DFT results

With HSE06, we obtain for substitutional Rh on the Ti site (Rh_Ti) in tetragonal strontium titanium trioxide (charge +1, spin 1, about C1 symmetry, nucleus: O with 1 Ti at 1.93 Å, 1 Rh at 1.99 Å and 2 Sr at 2.67 to 2.70 Å, 1.99 Å from the atom with the most spin) (remark: some of the distortion may be the host's own) a Fermi contact hyperfine coupling a_iso of ¹⁷O of -0.19 MHz, a ¹⁷O anisotropic hfi parameter (A∥ − a)/2 of -2.68 MHz, a ¹⁷O quadrupole coupling constant of -5.71 MHz, a quadrupole asymmetry parameter of 0.14, a Voronoi spin population of the atom of 0.020 electrons and a N_p↑ − N_p↓ in the atom's PAW sphere of 0.013 electrons. Calculations on the Sr–S complex (Sr_Hf–S_O) in m-hafnium(IV) oxide (charge -1, spin 1/2, on the O site with 3 Hf at a mean 2.08 Å, about C1 symmetry, nucleus: O with 4 Hf at 2.14 to 2.29 Å, 2.91 Å from the atom with the most spin) with r2SCAN on HSE06 geometries (remark: this charge is never the stable one; in a test radical the isotropic part was over 25% off the all-electron value) yield a Fermi contact hyperfine coupling a_iso of ¹⁷O of -6.87 MHz and a ¹⁷O anisotropic hfi parameter (A∥ − a)/2 of -2.39 MHz.